Simulation summary

Crystal	Case	Theory	Remark	Energetically favoured defect charge q throughout the energy gap of single-layer MoS2 [e]
O vacancy near the interface between amorphous HfO2 and monolayer MoS2, HfO2 on top	4.2 Å into the amorphous HfO2 from interface 1, at a site bonded to 3 Hf	HSE06+D3(BJ)	one site in one model; shallow levels aren't counted; a lower structure may be missing	2